Computed values

AgBSe2 (C2/c) by HSE06 + SOC => 900 K intrinsic carrier concentration 1e+15 cm^-3
Y13La3O24 (C2), at 300 K by DFT-r2SCAN => third- to second-order force ratio F_3/F_2 in percent at classical thermal displacements 15, four-phonon share of heat-carrying phonon scattering in per cent 2, percentage contribution of tunneling to thermal conductivity 8
Ni4Co3 (I4/mmm) by DFT-r2SCAN => pressure derivative of the highest mode frequency 2.8 cm-1/GPa, Gruneisen parameter of the highest phonon mode 2.11, minimum mode Grüneisen parameter γ_min (ω ≥ 50 cm-1) 1.7, incompressibility 222 GPa
CaCu2O4 (I41/a) by DFT-r2SCAN => mean vibrational wavenumber of the Ca sublattice 218 1/cm, mean vibrational wavenumber of the Cu sublattice 282 1/cm, mean vibrational wavenumber of the O sublattice 460 1/cm